Simulation summary

Zr2NbAu (P4/mmm) by PET-MAD-S 1.6 (machine-learned potential) → frequency of the lowest Γ-point optical mode (negative values denote imaginary frequencies) 97.77 cm⁻¹
orthorhombic PtIr3Ge2Si2 (#38) by SevenNet-0 (machine-learned potential) → frequency of the lowest Γ-point optical mode (negative values denote imaginary frequencies) 43.47 cm⁻¹
cubic YbNi4Zn (#216) by DFT (PBEsol) → frequency of the lowest Γ-point optical mode (negative values denote imaginary frequencies) 119.3 cm⁻¹
TiCuAl2 (P4/mmm), on the lattice of ScCuAl2 by HSE06 hybrid DFT → frequency of the lowest Γ-point optical mode (negative values denote imaginary frequencies) 110.6 cm⁻¹
triclinic In4S2Te3Se (#1), ε_biax = +2% in the (010) plane, all other strains zero by HSE06 hybrid DFT → frequency of the lowest Γ-point optical mode (negative values denote imaginary frequencies) 36.08 cm⁻¹
InGa3Sb4 (Amm2) by r2SCAN meta-GGA → frequency of the lowest Γ-point optical mode (negative values denote imaginary frequencies) 36.21 cm⁻¹, isotropic average of the lattice thermal conductivity tensor at 300 K 16.18 W m⁻¹ K⁻¹, average κ_L at 300 K (isotopically pure) 16.38 W m⁻¹ K⁻¹
hexagonal ZrAgAl (#187), uniaxially strained by -0.75% along [0001] by SOGGA → frequency of the lowest Γ-point optical mode (negative values denote imaginary frequencies) 109.9 cm⁻¹
L12 TiPd3, uniaxially strained by -1.5% along [111] by HSE06 hybrid DFT → frequency of the lowest Γ-point optical mode (negative values denote imaginary frequencies) 125.6 cm⁻¹